Simulation summary

amorphous indium gallium zinc oxide with an atomic ratio of In:Ga:Zn = 3:1:1, O atom (bonded to 3 In and 1 Ga at 1.86 to 2.65 Å), quenched, defect-free, sample ID 6 / r2SCAN with semicore states (remark: such values missed their lab check; a learned potential made the glass; the sign means little, as η is near 1) / ¹⁷O quadrupolar coupling constant C_Q 2.20 MHz
Ge(111):F with one F per top Ge, etch step (*Ge)2GeF2 + Cl(g) → (*Ge)GeClF2 + *Ge• (Cl• breaking the Ge-Ge back bond; once the site has reacted with 1 F2), in-plane supercell area: 1.25 nm2 / HSE06-D3(BJ)//r2SCAN+rVV10 (remark: not checked against measurements; an adsorbed atom starts beneath the surface; the path was followed in a higher electronic state; without the halogen atom's spin-orbit coupling) / reaction energy from the separated reactants to the product -1.90 eV
splitting of surface-bound SiHF into surface-bound SiH and one fluorine adatom on the nickel/silicon-terminated (010) face of NiSi (b the shortest axis, c the longest) / rev-vdW-DF2 (remark: not checked against measurements) / reaction energy with each species adsorbed separately -0.18 eV
bare (110)-oriented molybdenum surface, Si atom (in C8H21N2Si; bonded to H and 2 N, and to 4 Mo of the surface) of reacted SiH2(NHtBu)2 (split into C8H21N2Si (on Mo) and H (on Mo)), surface coverage 0.65 nm⁻² / r2SCAN on r2SCAN+rVV10 geometries (remark: other products may be lower) / atoms-in-molecules (AIM) charge on Si in the ground state 1.67 e / Bader charge on Si in the core-hole state, including the charge of the hole 0.97 e / change in adsorbate Bader electron population from the ground state to the core-hole state (overestimates electron transfer) 1.10
outward diffusion of N at the Sc-terminated ScSi(010) surface, axes c < a < b, the most weakly bound atom of an adsorbed layer of 10.3 N atoms/nm² (6 per cell), with the others left on the surface, from its most stable site up to 2.15 Å deep to that on the surface / rev-vdW-DF2 + harmonic transition-state theory (remark: not checked against measurements) / log₁₀ k (T = 200 °C, k in s⁻¹) -1.4 / log₁₀ k (T = 300 °C, k in s⁻¹) 1.1 / log₁₀ k (T = 400 °C, k in s⁻¹) 2.9
a free-standing (100) film of 8 cation layers cut from polar orthorhombic (Pmn21) HfO2, indexed on a 3.4 × 5.1 × 3.8 Å cell, with 3 H2O taken up on each face per 39 Å² cell / r2SCAN on r2SCAN+rVV10 geometries (remark: not checked against measurements; sensitive to the arrangement of H) / magnitude of the vacuum-level offset between the two faces 0.00 eV
hexagonal La2O3 (P-3m1), Al on La's site next to Y on La's site, charge +1, spin 1/2, about C1 symmetry, nucleus: Al with 4 O at 1.80 to 1.81 Å, part of the defect, 3.58 Å from the atom with the most spin / HSE06 (remark: a lower, rearranged state exists; the isotropic part lacks core polarization) / smallest-magnitude principal value of the ²⁷Al hyperfine tensor 0.24 MHz / aluminum-27 A-tensor principal value ranked second by magnitude -0.85 MHz / principal ²⁷Al hyperfine coupling of largest magnitude -0.94 MHz
supported Re_6 cluster on 1L PtSe₂ (1T polytype), before reaction with the surface / rev-vdW-DF2 (remark: the same calculation in r2SCAN+rVV10 missed its lab check; rests on an intact structure that is metastable against reacting with the surface) / total energy difference, heaped or upright configuration minus flat-lying configuration -3.42 eV
the reaction Mo(PF3)3* → Mo(PF3)2* + PF3* on Mo/Si-terminated tetragonal MoSi2(110) / optB88-vdW//rev-vdW-DF2 (remark: the same calculation in rev-vdW-DF2 missed its lab check; a ligand is bound by another atom than usual; no saddle, and the path may rise further) / barrier along the proposed path, relative to the adsorbed reactant 0.13 eV
CH₃CHCH₂N(CH₃)CH₃* → CH₃N(CH₃)CH₂CHCH₂* + H* on Al/Cu-terminated θ-CuAl₂(101) / rev-vdW-DF2 / C–H distance in the transition state, breaking bond 1.77 Å / TS imaginary mode frequency with a frozen slab (absolute value) 499 1/cm / net adsorbate charge at the transition state from Bader analysis -0.91 e / ZPVE correction to the forward barrier height -0.17 eV
Si₅₂N₅₆H₁₆ model of Si-rich a-SiN:H with 13% hydrogen content, reaction Si-H + NH3 → Si-NH2 + H2 of one molecule with one Si-H bond, r(Si–H) = 1.49 Å, one bond selected for low ETS, attacked Si CN = 2 (H) + 2 (N), leaving H CN = 1 (Si) / transition-state theory on r2SCAN+rVV10 (remark: not checked against measurements; the glass is a bond-switching model; other bonds change too; may be several orders of magnitude too high; no tunnelling or back reaction) / log10 of the rate constant in s⁻¹ from the pre-reaction complex at 25 °C -3.1 / common logarithm of the rate per bond in s⁻¹ at sorption equilibrium with 1 bar of gas at 25 °C -7.4
N_O near the a-HfO₂/a-InGaZn₄O₇ interface, mixed Ga/Zn coordination (1 Ga, 3 Zn), 2.9 Å inside a-InGaZn₄O₇ from interface 2 / HSE06 (remark: one site in one model; one charge is only metastable; the glass itself may hold the carrier; includes a wider rearrangement of the stack; not converged with the cell's size; its depth differs with its charge; this method missed its lab check) / +3/+2 trap level above the valence band edge of amorphous InGaZn₄O₇ 2.59 eV / trap level (+3/+2) below EC of a-InGaZn₄O₇ -0.11 eV / +3/+2 trap level above the valence band edge of amorphous HfO₂ 2.61 eV / trap level (+3/+2) below EC of a-HfO₂ 2.94 eV